Simulation summary

## Mg2HfO4 in C2/m
HSE06 results
computed VBM–CBM gap: 5.52 eV

## Cd3In3P3SeS2 in #8
SG4 results
directionally averaged hole effective mass (harmonic mean): 0.154 m_0
largest normal-mode wavenumber at the simulation cell's Brillouin-zone center: 344.6 cm⁻¹
mixing energy relative to CdInPS and CdInPSe in the R3m structure: -0.128 meV per atom

## LiAg2Ga3O6 in C2/m
PBEsol results
remark: doubtful
static dielectric constant: 11.8

## InAl3P2Sb2 in #35
PBE0 results
computed VBM–CBM gap: 1.76 eV